First-principles data

Mg4Ag3In2 (space group C2/m) was studied in r2SCAN, where its unscreened Drude plasma frequency ħω_p equals 6.69 eV, its lowest bare plasma energy over all polarisations equals 6.38 eV, its energy of the lowest-lying plasmon equals 10.22 eV, its localized surface plasmon resonance quality factor −ε_1/ε_2 at 633 nm equals 1.3, its percentage of solar radiation absorbed by an opaque slab equals 19 % and its visible transmittance T_vis at a film thickness of 10 nm equals 20 %.